B6 Nb2 W1 (R-3m, #166)
functional: PET-OMAD-S (machine-learned potential)
Voigt–Reuss–Hill shear modulus: 174.7 GPa
E_Hill: 429.2 GPa
largest normal-mode wavenumber at the simulation cell's Brillouin-zone center: 824.4 cm⁻¹
mixing enthalpy with respect to P6/mmm NbB2 and P6/mmm WB2: -4.862 meV atom⁻¹
Poisson's ratio (Voigt–Reuss–Hill average): 0.229
longitudinal sound speed in the polycrystalline material: 7.444 km/s

TaNb3P4 (Cm)
functional: SevenNet-l3i5 (machine-learned potential)
Voigt–Reuss–Hill shear modulus: 99.16 GPa
E_Hill: 254.9 GPa
Poisson's ratio (Voigt–Reuss–Hill average): 0.286

orthorhombic gersdorffite (NiAsS)
functional: PET-OMat-S (machine-learned potential)
Voigt–Reuss–Hill shear modulus: 60.86 GPa
E_Hill: 153.7 GPa
Poisson's ratio (Voigt–Reuss–Hill average): 0.262
longitudinal sound speed in the polycrystalline material: 5.635 km/s
transverse sound velocity v_t of the polycrystalline aggregate: 3.198 km/s
Debye temperature from elastic wave velocities: 425.4 K

B1 In1 P2 (P3m1, #156)
functional: PET-OMat-S (machine-learned potential)
Voigt–Reuss–Hill shear modulus: 45.56 GPa
E_Hill: 115.7 GPa
elastic modulus C11: 118.3 GPa
elastic modulus C12: 40.70 GPa
elastic modulus C13: 66.78 GPa
elastic modulus C33: 214.1 GPa

Ge1 H3 K1 (P21/m, #11)
functional: HSE
Voigt–Reuss–Hill shear modulus: 6.80 GPa
E_Hill: 16.96 GPa
Poisson's ratio (Voigt–Reuss–Hill average): 0.248
longitudinal sound speed in the polycrystalline material: 3.037 km/s
transverse sound velocity v_t of the polycrystalline aggregate: 1.759 km/s
Debye temperature from elastic wave velocities: 224.5 K

Co1 Rh4 (R-3m, #166)
functional: MACE-MPA-0 (machine-learned potential)
Voigt–Reuss–Hill shear modulus: 135.9 GPa
E_Hill: 347.8 GPa
elastic modulus C11: 477.4 GPa
elastic modulus C12: 179.7 GPa
elastic modulus C13: 146.6 GPa
elastic modulus C33: 470.1 GPa

InBiTe2 (Cm)
functional: MACE-MPA-0 (machine-learned potential)
Voigt–Reuss–Hill shear modulus: 12.12 GPa
E_Hill: 31.42 GPa
elastic modulus C11: 41.77 GPa
elastic modulus C12: 16.80 GPa
elastic modulus C13: 17.30 GPa
elastic modulus C33: 45.39 GPa

Hf6 In2 S1 (Fm-3m, #225)
functional: PET-OMAD-S+D3(BJ) (machine-learned potential)
Voigt–Reuss–Hill shear modulus: 35.31 GPa
E_Hill: 95.92 GPa
elastic modulus C11: 148.5 GPa
elastic modulus C12: 94.70 GPa
elastic modulus C44: 42.35 GPa
Poisson's ratio (Voigt–Reuss–Hill average): 0.358